With r²SCAN, we obtain for the (332) facet of W4Mo5 (space group I4/mmm) a vacuum work function of 4.14 eV.
With r²SCAN, we obtain for the (11-21) facet of Pd4Cu3Al2 (space group P-3m1) a vacuum work function of 4.51 eV.
With r²SCAN+rVV10, we obtain for the (012) surface of Sr2Ga (space group Pnma) a vacuum work function of 2.61 eV.
With r²SCAN, we obtain for the (10-1) facet of Sn5Te6 (space group C2/m) a vacuum work function of 4.73 eV.
Calculations on the (310) facet of Zr2Ir (space group I4/mcm) with r²SCAN yield a vacuum work function of 3.58 eV.
Calculations on the (0001) facet of AlB2-type magnesium diboride (space group P6/mmm) with PBEsol yield a vacuum work function of 3.55 eV.
Calculations on the (100) facet of Sc3AuO (space group Imma) with r²SCAN+rVV10 yield a vacuum work function of 2.87 eV.
With r²SCAN, we obtain for the (211) surface of TiO (space group Fm-3m) a vacuum work function of 3.73 eV. In the lab, TiO (phase not stated) shows a work function of 4.7 eV (photoemission spectroscopy).
Calculations on the (100) facet of MnPtSb (space group F-43m) with r²SCAN yield a vacuum work function of 4.60 eV.
With r²SCAN, we obtain for the (31-3) facet of Fe13Ge2 (space group C2/m) a vacuum work function of 4.69 eV.
With r²SCAN+rVV10, we obtain for the (010) facet of SrPt2As2 (space group P21/c) a vacuum work function of 4.01 eV.
Calculations on the (01-18) surface of Ac2Ga2Te (space group R-3m) with r²SCAN+rVV10 yield a vacuum work function of 3.42 eV.